Computed values

HISS run on nitrogen substituting for oxygen in amorphous InGaZnO4 with a low density of 4.75 g/cm³, first coordination shell of the O site before defect formation: Ga 1.88 Å, Zn 2.01 Å, In 2.26 Å, In 2.45 Å (remark: a learned potential made the glass; not checked against measurements, and a related check on crystals missed; a single hole may be bound too weakly; one site in one model) finished: effective Hubbard correlation energy U of the defect = -0.41 eV